## rutile magnesium difluoride, Nb_Mg center
r2SCAN results
distance between Nb and its nearest neighbor F in the +3 charge state: 1.92 Å
magnitude of the Nb displacement from its lattice site for defect charge +3: 0.49 Å
distance between Nb and its nearest neighbor F in the +1 charge state: 2.05 Å
magnitude of the Nb displacement from its lattice site for defect charge +1: 0.01 Å
distance between Nb and its nearest neighbor F in the 0 charge state: 2.16 Å
magnitude of the Nb displacement from its lattice site for defect charge 0: 0.01 Å